DFT results

- reaction NiH(tmeda)Cl* → Ni(tmeda)Cl* + H* on Al/Ni-terminated NiAl(110), tmeda: tetramethylethylenediamine: harmonic transition-state theory on optB88-vdW//rev-vdW-DF2 (remark: the same calculation in rev-vdW-DF2 missed its lab check on barriers; further bonds break past the saddle) log10 of the forward rate constant in s⁻¹ (200 °C) 8.1, log10 of the forward rate constant in s⁻¹ (300 °C) 9.0, log10 of the forward rate constant in s⁻¹ (400 °C) 9.7, log10 of the backward rate constant in s⁻¹ (300 °C, per site at unit coverages) 10.5
- Sc at the (10-11)[1-210] symmetric tilt grain boundary in hcp Ru, substituting for Ru 1.9 Å from the boundary plane, one solute atom per 0.66 nm²: r2SCAN meta-GGA (remark: this method missed its lab check) segregation energy from a substitutional site in bulk Ru (negative if bound) -0.10 eV
- gas-phase dissociation InMeCl2⁻ → InCl2⁻ + CH3: ωB97M-V//ωB97X-D3(BJ) (remark: not checked against measurements) dissociation energy at 0 K 1.00 eV
- IGZO (P2/m), iridium substituting for gallium (IrGa), Ga and Zn ordered in rows, charge +1, spin 1/2, about Cs symmetry, nucleus: O with 1 Ir at 1.89 Å, 2 Zn at 2.05 to 2.07 Å and 1 Ga at 2.23 Å, 1.89 Å from the atom with the most spin: HSE06 hybrid DFT principal ¹⁷O hyperfine value (smallest in size) 6.16 MHz, principal ¹⁷O hyperfine value (middle in size) 13.9 MHz, principal ¹⁷O hyperfine value (largest in size) -53.9 MHz, core-polarization part of the isotropic ¹⁷O hyperfine coupling 15.2 MHz
- a-Si$_{3}$N$_{4}$ slab terminated by NH$_{2}$ (4.3 nm⁻²) and NH (4.3 nm⁻²), reaction N-H* + Ti(NMe2)4 → N-Ti(NMe2)3* + HNMe2 (Ti(NMe2)4 = tetrakis(dimethylamido)titanium) at a full inhibitor layer of acetylacetone (enol) (bound by Hacac + NH2* → C5H7O2* + NH3; 3.4 per nm²), less one molecule per cell,, 1.16 nm² periodic slab, gas held at 10 Pa: transition-state theory on optB88-vdW//r²SCAN+rVV10 (remark: not checked against measurements; a higher saddle may lie on the way; from a constrained structure, not a true saddle; its edge-sharing tetrahedra may be unusually reactive; one patch of a glass that a learned potential made; the slab has a lower form; with estimated vibrations) Arrhenius activation energy of the reaction from the adsorbed state (250 °C) 2.64 eV, log10 of the rate constant of the reaction from the adsorbed state in s⁻¹ (250 °C) -12.4, log10 of the reverse rate constant in s⁻¹ (250 °C) 10.0, log10 of the reaction probability per collision (250 °C) -26.0
- surface reaction CoH(PF$_{3}$)_ads → CoH_ads + PF$_{3}$_ads over Co(0001): r²SCAN+rVV10//rev-vdW-DF2 (remark: the same calculation in rev-vdW-DF2 missed its lab check; a ligand is bound by another atom than usual) activation barrier from the adsorbed reactant 0.66 eV
- hydrogen-passivated Si$_{0.5}$Ge$_{0.5}$(100)-(2×1) surface with a single H on every dimer atom, reaction Mo(CO)6 → Mo(CO)5* + CO, 1.22 nm² surface unit cell: ωB97M-V//r²SCAN+rVV10 (remark: r2SCAN+rVV10 missed its lab check on barriers; one random arrangement of the alloy) activation barrier (from the adsorbed state) 1.36 eV, transition-state energy (relative to the separated reactants) 0.84 eV
- amorphous Ga-Zn oxide (Ga:Zn = 5:1), O atom (neighbours Ga at 1.82 Å (which has 5 O), Ga at 1.83 Å (5 O), Zn at 1.97 Å (4 O); 2.44 Å from the defect) at an O vacancy holding two H (charge 0; as two H on metals; the missing O was bonded to 2 Ga and 2 Zn; nearest metals Zn at 1.8 Å, Ga at 2.0 Å, Ga at 2.1 Å, Zn at 2.3 Å and Ga at 3.3 Å): LAK ΔSCF on r²SCAN geometries (remark: not checked against measurements; a learned potential made the glass) core-level O 1s binding-energy shift (relative to its element's mean in the defect-free film) -0.49 eV
- reaction TiCpCl3* → Ti(cyclo[CCHCHCHCH])Cl3* + H* on Si-terminated TiSi(210) (axes b < c < a): harmonic transition-state theory on r²SCAN+rVV10//rev-vdW-DF2 (remark: the same calculation in rev-vdW-DF2 missed its lab check on barriers; a bond is so stretched that an adsorbate may be little more than its pieces; the barrier may be too low, as DFT didn't follow the whole path) log10 of the backward rate constant in s⁻¹ (300 °C, per site at unit coverages) 2.0
- ferroelectric orthorhombic zirconium dioxide, rhodium substituting for zirconium (RhZr): HSE06 hybrid DFT distance from the Rh atom to its nearest neighbour, O (charge +2) 1.80 Å, displacement of the Rh atom from the lattice site (charge +2) 0.36 Å, distance from the Rh atom to its nearest neighbour, O (charge +1) 1.80 Å, displacement of the Rh atom from the lattice site (charge +1) 0.34 Å, distance from the Rh atom to its nearest neighbour, O (charge 0) 1.95 Å, displacement of the Rh atom from the lattice site (charge 0) 0.30 Å
- Mo self-diffusion along the Σ5 (210)[001] symmetric tilt grain boundary in bcc Mo: r2SCAN meta-GGA (remark: this method missed its lab check; may depend on the cell's width) activation energy including any defect formation (along [001]) 0.81 eV, activation energy including any defect formation (along [1-20]) 2.30 eV, activation energy in the easiest direction minus the bulk's -3.60 eV
- Nb_Mo+V_Se defect complex in free-standing 2H-MoSe$_{2}$ single layer: rev-vdW-DF2 (remark: such values missed their lab check) transition level above valence band (0/-1) 0.40 eV, transition level below conduction band (0/-1) 1.09 eV, transition level relative to the vacuum level (0/-1) -5.13 eV, transition level above valence band (-1/-2) 2.23 eV, transition level below conduction band (-1/-2) -0.73 eV, transition level relative to the vacuum level (-1/-2) -3.31 eV
- bare CoSi2(111), ending in a Si-Co-Si trilayer, surface Co atom (bonded to 7 Si, and to B of the adsorbate; 0.6 Å below the adsorbate-free surface's top heavy atom) beside intact adsorbed BCl3, coverage 0.91 per nm²: PBEsol ΔSCF on r²SCAN+rVV10 geometries (remark: its lab check passed, but had no case like this; its calibration, in a metal, may not carry over; at best metastable, as a reacted form is lower) core-level Co 2p3/2 binding energy (from the Fermi level, calibrated to one measured line) 778.93 eV
- Ir(111) surface with a 1/4 ML (2×2) oxygen overlayer in fcc hollow sites, C atom (bonded to 3 H and C) of intact adsorbed EtSH, surface coverage 0.98 nm⁻²: RPBE ΔSCF on r²SCAN+rVV10 geometries (remark: not checked against measurements; the hole is probably overscreened in this small cell) core-level C 1s binding-energy shift (relative to C bonded to 3 H and C in gaseous EtSH, after adding the adsorbate-free surface's work function) -0.06 eV
- Al(N(CH$_{3}$)$_{2}$)2Cl/RuAl(100) (Al-terminated): detailed balance with unit sticking on optB88-vdW//rev-vdW-DF2 (remark: the same calculation in rev-vdW-DF2 missed its lab check on binding energies) log10 of the desorption rate constant in s⁻¹ (200 °C) -13.7, log10 of the desorption rate constant in s⁻¹ (300 °C) -7.8, log10 of the desorption rate constant in s⁻¹ (400 °C) -3.7
- a 5-atom Co cluster on bare β-Mo2N(001), lowest form found, unreacted with the surface: RPBE (remark: the same calculation in r2SCAN+rVV10 missed its lab check; rests on an intact structure that is metastable against reacting with the surface) binding energy per atom against isolated adatoms (positive if bound) 0.30 eV, energy to detach one atom as an isolated adatom 0.31 eV, energy per atom relative to the bulk metal 0.87 eV, binding energy per atom against free atoms (positive if bound) 3.48 eV, energy to split into adsorbed clusters of 3 and 2 atoms 0.92 eV
- hydroxylated anatase TiO$_{2}$ (001) (4.7 terminal OH nm⁻²) loaded with 6.2 HCl nm⁻², removal of one surface atom as H2O(g), surface unit cell of 1.28 nm²: HSE06//r²SCAN+rVV10 (remark: not checked against measurements; an upper bound) removal energy (at the easiest site found, with any ligands taken from the surface) 0.49 eV
- (In, H) co-doped rutile TiO$_{2}$ (1 Ti-site In and 1 interstitial H in 8 f.u.), lowest-energy arrangement identified, zero stress, space group P1, ideal rutile cell setting with a ≤ b: r²SCAN+rVV10 (remark: not checked against measurements; undoped rutile TiO2 comes out much too soft; includes local shifts around the defects) mean polar displacement of Ti along a 0.061 Å, mean polar displacement of Ti along b 0.017 Å, mean polar displacement of Ti along c 0.010 Å, ionic polarization from formal charges 11.2 μC/cm²
- the reaction CH3CH* → CH2CH* + H* on Co/Si-terminated CoSi(100): r²SCAN+rVV10//rev-vdW-DF2 (remark: not checked against measurements; the slab's lower magnetic state isn't used) reaction energy (each species adsorbed separately) -0.05 eV
- first intermediate in the aqueous oxidation of the Ge-Si bond of Ge(SiH3)(OH)2-SiH3 (a cluster model of SiGe) by H2O2 with F⁻, 3 further explicit waters, etchant at 1 mol/L, its parts already together, multistep oxidation; at this point: with the bond whole: ωB97M-V/SMD//B3LYP-D4 Ge-Si Wiberg bond order (bond to the leaving group) 0.52, intrinsic atomic orbital charge on the central Ge 0.57 e, intrinsic atomic orbital charge on the leaving Si 0.88 e
- the gas-phase dissociative ionization e⁻ + InMe(SiH3) → In(SiH3)⁺ + CH3 + 2 e⁻: B2GP-PLYP-D3(BJ)//ωB97X-D3(BJ) (remark: not checked against measurements) thermochemical threshold energy at 0 K 8.24 eV
- Si dangling bond (backed by three Si) with added H near the interface of SiO2 on Si(001) (model 3), Si side of interface 2, d = 0.9 Å: r2SCAN meta-GGA (remark: one site in one model; a lower structure may be missing; the same calculation in HSE06 missed its lab check) passivation reaction energy (negative if exothermic) exchanging atoms with H2 molecules (Fermi level at mid-gap of Si) -1.05 eV
- a free-standing (100) film of 6 cation layers cut from monoclinic (P21/c) HfO2, with 4 H2O taken up on each face per 27 Å² cell: r²SCAN on r²SCAN+rVV10 geometries (remark: not checked against measurements; some molecules are loosely bound and turn easily; sensitive to the arrangement of H) magnitude of the difference between its faces' vacuum levels 0.01 eV
- palladium–barium neutral-atom pair in isolation, lowest electronic state found, head-on collision, vs. center-of-mass energy: scalar-relativistic PBE0 (remark: not checked against measurements) distance of closest approach (at 1000 eV) 0.724 Å, distance of closest approach (at 3000 eV) 0.524 Å